DFT results

scalar-relativistic ωB97M-V gives an isolated neutral B–Br atom pair (lowest state found, referenced to the free atoms) (remark: not checked against measurements) an E_int at R = 1.5 Å of -2.086 eV and an E_int at R = 1.6 Å of -3.441 eV.
scalar-relativistic r²SCAN predicts that an isolated neutral Ti–Cs atom pair (lowest state found, referenced to the free atoms) (remark: not checked against measurements; r2SCAN's free Ti atom has a configuration that isn't the lowest in CCSD(T)) has an E_int at R = 1 Å of 183.5 eV, an E_int at R = 1.1 Å of 122.2 eV, an E_int at R = 1.2 Å of 83.00 eV, an E_int at R = 1.3 Å of 56.93 eV, an E_int at R = 1.4 Å of 39.53 eV and an E_int at R = 1.5 Å of 27.54 eV.
scalar-relativistic ωB97M-V predicts that an isolated neutral Cl–Lu atom pair (lowest state found, referenced to the free atoms) (remark: not checked against measurements) has an E_int at R = 1.3 Å of 35.64 eV, an E_int at R = 1.4 Å of 22.37 eV, an E_int at R = 1.5 Å of 13.23 eV, an E_int at R = 1.6 Å of 6.845 eV, an E_int at R = 1.8 Å of -0.721 eV and an E_int at R = 2 Å of -4.180 eV.
scalar-relativistic ωB97M-V gives an isolated neutral V–Nb atom pair (lowest state found, referenced to the free atoms) (remark: not checked against measurements) an E_int at R = 0.6 Å of 898.0 eV, an E_int at R = 0.7 Å of 523.3 eV, an E_int at R = 0.8 Å of 297.6 eV, an E_int at R = 0.9 Å of 170.7 eV, an E_int at R = 1 Å of 99.34 eV and an E_int at R = 1.1 Å of 57.84 eV.
scalar-relativistic Hartree-Fock predicts that an isolated neutral Sr–Mo atom pair (lowest state found, referenced to the free atoms) (remark: not checked against measurements) has an E_int at R = 1.4 Å of 41.07 eV, an E_int at R = 1.5 Å of 28.32 eV, an E_int at R = 1.6 Å of 19.90 eV, an E_int at R = 1.8 Å of 10.73 eV, an E_int at R = 2 Å of 6.403 eV and an E_int at R = 2.2 Å of 4.107 eV.
scalar-relativistic MP2 predicts that an isolated neutral Fe–Os atom pair (lowest state found, referenced to the free atoms) (remark: not checked against measurements; lacks spin-orbit coupling, which matters here; less sure, as one determinant describes the pair poorly; far from CCSD(T), as second order isn't enough) has an E_int at R = 1.4 Å of 10.43 eV, an E_int at R = 1.5 Å of 3.570 eV and an E_int at R = 1.6 Å of 0.204 eV.
scalar-relativistic LDA gives an isolated neutral Na–Rb atom pair (lowest state found, referenced to the free atoms) (remark: not checked against measurements) an E_int at R = 1.1 Å of 54.83 eV, an E_int at R = 1.2 Å of 38.69 eV, an E_int at R = 1.3 Å of 27.21 eV, an E_int at R = 1.4 Å of 19.01 eV, an E_int at R = 1.5 Å of 13.21 eV and an E_int at R = 1.6 Å of 9.156 eV.
scalar-relativistic CCSD(T) predicts that an isolated neutral Nb–Cs atom pair (lowest state found, referenced to the free atoms) (remark: not checked against measurements) has an E_int at R = 0.8 Å of 650.9 eV, an E_int at R = 0.9 Å of 420.3 eV, an E_int at R = 1 Å of 280.4 eV, an E_int at R = 1.1 Å of 189.8 eV, an E_int at R = 1.2 Å of 129.2 eV and an E_int at R = 1.3 Å of 89.01 eV.
scalar-relativistic Hartree-Fock predicts that an isolated neutral Mn–Kr atom pair (lowest state found, referenced to the free atoms) (remark: not checked against measurements) has an E_int at R = 2 Å of 4.397 eV, an E_int at R = 2.2 Å of 2.612 eV, an E_int at R = 2.4 Å of 1.655 eV, an E_int at R = 2.6 Å of 1.097 eV, an E_int at R = 2.8 Å of 0.745 eV and an E_int at R = 3 Å of 0.509 eV.
scalar-relativistic CCSD(T) predicts that an isolated neutral Re–Pb atom pair (lowest state found, referenced to the free atoms) (remark: not checked against measurements; lacks spin-orbit coupling, which matters here; less sure, as one determinant describes the pair poorly) has an E_int at R = 1.5 Å of 44.51 eV.
scalar-relativistic Hartree-Fock gives an isolated neutral P–Br atom pair (lowest state found, referenced to the free atoms) (remark: not checked against measurements) an E_int at R = 0.2 Å of 9885.2 eV, an E_int at R = 0.25 Å of 6124.1 eV, an E_int at R = 0.3 Å of 3972.7 eV, an E_int at R = 0.35 Å of 2708.0 eV, an E_int at R = 0.4 Å of 1933.4 eV and an E_int at R = 0.45 Å of 1433.1 eV.
scalar-relativistic r²SCAN gives an isolated neutral Si–Nb atom pair (lowest state found, referenced to the free atoms) (remark: not checked against measurements) an E_int at R = 0.2 Å of 10557.5 eV, an E_int at R = 0.25 Å of 6473.8 eV, an E_int at R = 0.3 Å of 4222.0 eV, an E_int at R = 0.35 Å of 2912.9 eV, an E_int at R = 0.4 Å of 2099.7 eV and an E_int at R = 0.45 Å of 1534.9 eV.
scalar-relativistic r²SCAN predicts that an isolated neutral Co–Bi atom pair (lowest state found, referenced to the free atoms) (remark: not checked against measurements) has an E_int at R = 0.35 Å of 7954.4 eV, an E_int at R = 0.4 Å of 5451.2 eV, an E_int at R = 0.45 Å of 3862.5 eV, an E_int at R = 0.5 Å of 2789.8 eV, an E_int at R = 0.6 Å of 1485.8 eV and an E_int at R = 0.7 Å of 831.5 eV.
scalar-relativistic LDA gives an isolated neutral Ti–Cu atom pair (lowest state found, referenced to the free atoms) (remark: not checked against measurements) an E_int at R = 0.2 Å of 11630.0 eV, an E_int at R = 0.25 Å of 7061.8 eV, an E_int at R = 0.3 Å of 4536.8 eV, an E_int at R = 0.35 Å of 3077.1 eV, an E_int at R = 0.4 Å of 2185.7 eV and an E_int at R = 0.45 Å of 1576.9 eV.
scalar-relativistic Hartree-Fock gives an isolated neutral K–Lu atom pair (lowest state found, referenced to the free atoms) (remark: not checked against measurements) an E_int at R = 0.7 Å of 578.4 eV, an E_int at R = 0.8 Å of 356.5 eV, an E_int at R = 0.9 Å of 226.0 eV, an E_int at R = 1 Å of 148.2 eV, an E_int at R = 1.1 Å of 101.1 eV and an E_int at R = 1.2 Å of 70.31 eV.
scalar-relativistic r²SCAN predicts that an isolated neutral S–Ru atom pair (lowest state found, referenced to the free atoms) (remark: not checked against measurements) has an E_int at R = 2 Å of -4.331 eV.
scalar-relativistic MP2 gives an isolated neutral Ni–Nb atom pair (lowest state found, referenced to the free atoms) (remark: not checked against measurements; far from CCSD(T), as second order isn't enough) an E_int at R = 1.3 Å of 18.14 eV, an E_int at R = 1.4 Å of 8.178 eV, an E_int at R = 1.5 Å of 2.590 eV, an E_int at R = 1.6 Å of -0.360 eV and an E_int at R = 1.8 Å of -3.585 eV.
scalar-relativistic MP2 predicts that an isolated neutral Be–Mg atom pair (lowest state found, referenced to the free atoms) (remark: not checked against measurements) has an E_int at R = 0.05 Å of 9945.6 eV, an E_int at R = 0.07 Å of 6378.9 eV, an E_int at R = 0.1 Å of 3827.4 eV, an E_int at R = 0.125 Å of 2697.9 eV, an E_int at R = 0.15 Å of 1986.7 eV and an E_int at R = 0.2 Å of 1185.9 eV.
scalar-relativistic r²SCAN gives the P + P system (two neutral atoms in free space) (lowest state found, referenced to the free atoms) (remark: not checked against measurements) an E_int at R = 0.4 Å of 1108.3 eV, an E_int at R = 0.45 Å of 812.1 eV, an E_int at R = 0.5 Å of 598.5 eV, an E_int at R = 0.6 Å of 343.4 eV, an E_int at R = 0.7 Å of 211.1 eV and an E_int at R = 0.8 Å of 137.0 eV.
scalar-relativistic LDA gives an isolated pair of neutral Cu and Bi atoms (lowest electronic state found, relative to the separate atoms) (remark: not checked against measurements) an E_int at R = 0.35 Å of 8405.3 eV, an E_int at R = 0.4 Å of 5778.1 eV, an E_int at R = 0.45 Å of 4092.0 eV, an E_int at R = 0.5 Å of 2935.5 eV, an E_int at R = 0.6 Å of 1547.6 eV and an E_int at R = 0.7 Å of 867.4 eV.
scalar-relativistic PBE0 gives an isolated neutral Pd–Re atom pair (lowest state found, referenced to the free atoms) (remark: not checked against measurements; lacks spin-orbit coupling, which matters here) an E_int at R = 1.8 Å of 3.570 eV, an E_int at R = 2 Å of -0.272 eV and an E_int at R = 2.2 Å of -1.654 eV.
scalar-relativistic PBE0 predicts that an isolated neutral S–Ti atom pair (lowest state found, referenced to the free atoms) (remark: not checked against measurements) has an E_int at R = 1.6 Å of 0.299 eV and an E_int at R = 1.8 Å of -3.645 eV.
scalar-relativistic Hartree-Fock predicts that an isolated neutral F–Se atom pair (lowest state found, referenced to the free atoms) (remark: not checked against measurements) has an E_int at R = 0.15 Å of 10199.3 eV, an E_int at R = 0.2 Å of 5880.7 eV, an E_int at R = 0.25 Å of 3783.3 eV, an E_int at R = 0.3 Å of 2495.1 eV, an E_int at R = 0.35 Å of 1693.4 eV and an E_int at R = 0.4 Å of 1184.5 eV.
scalar-relativistic PBE0 gives an isolated neutral Ne–Mg atom pair (lowest state found, referenced to the free atoms) (remark: not checked against measurements) an E_int at R = 0.8 Å of 90.10 eV, an E_int at R = 0.9 Å of 54.40 eV, an E_int at R = 1 Å of 32.70 eV, an E_int at R = 1.1 Å of 19.84 eV, an E_int at R = 1.2 Å of 12.23 eV and an E_int at R = 1.3 Å of 7.699 eV.
scalar-relativistic Hartree-Fock predicts that an isolated neutral S–Kr atom pair (lowest state found, referenced to the free atoms) (remark: not checked against measurements) has an E_int at R = 1.8 Å of 5.447 eV, an E_int at R = 2 Å of 3.327 eV, an E_int at R = 2.2 Å of 2.535 eV, an E_int at R = 2.4 Å of 1.683 eV, an E_int at R = 2.6 Å of 0.952 eV and an E_int at R = 2.8 Å of 0.532 eV.
scalar-relativistic PBE0 predicts that an isolated neutral Li–Ta atom pair (lowest state found, referenced to the free atoms) (remark: not checked against measurements; lacks spin-orbit coupling, which matters here) has an E_int at R = 2.2 Å of -0.699 eV.
scalar-relativistic MP2 predicts that an isolated neutral C–Tc atom pair (lowest state found, referenced to the free atoms) (remark: not checked against measurements) has an E_int at R = 0.15 Å of 8533.9 eV, an E_int at R = 0.2 Å of 5022.4 eV, an E_int at R = 0.25 Å of 3220.1 eV, an E_int at R = 0.3 Å of 2122.1 eV, an E_int at R = 0.35 Å of 1441.6 eV and an E_int at R = 0.4 Å of 1010.8 eV.
scalar-relativistic r²SCAN gives the Sr + Sr system (two neutral atoms in free space) (lowest state found, referenced to the free atoms) (remark: not checked against measurements) an E_int at R = 3.5 Å of 0.293 eV, an E_int at R = 3.75 Å of 0.096 eV and an E_int at R = 4 Å of -0.090 eV.
scalar-relativistic r²SCAN predicts that an isolated pair of neutral Pd and Ir atoms (lowest electronic state found, relative to the separate atoms) (remark: not checked against measurements; lacks spin-orbit coupling, which matters here) has an E_int at R = 1.8 Å of 2.519 eV, an E_int at R = 2 Å of -1.177 eV and an E_int at R = 2.2 Å of -2.497 eV.
scalar-relativistic r²SCAN predicts that an isolated neutral Sn–Hf atom pair (lowest state found, referenced to the free atoms) (remark: not checked against measurements; lacks spin-orbit coupling, which matters here) has an E_int at R = 1.8 Å of 8.611 eV, an E_int at R = 2 Å of 2.234 eV, an E_int at R = 2.2 Å of -0.716 eV and an E_int at R = 2.4 Å of -1.846 eV.
scalar-relativistic r²SCAN gives an isolated neutral Tl–Pb atom pair (lowest state found, referenced to the free atoms) (remark: not checked against measurements; lacks spin-orbit coupling, which matters here) an E_int at R = 2 Å of 4.950 eV, an E_int at R = 2.2 Å of 1.173 eV, an E_int at R = 2.4 Å of -0.780 eV and an E_int at R = 2.6 Å of -1.640 eV.
scalar-relativistic PBE0 gives an isolated neutral Be–W atom pair (lowest state found, referenced to the free atoms) (remark: not checked against measurements) an E_int at R = 0.45 Å of 649.3 eV, an E_int at R = 0.5 Å of 473.8 eV and an E_int at R = 0.6 Å of 267.3 eV.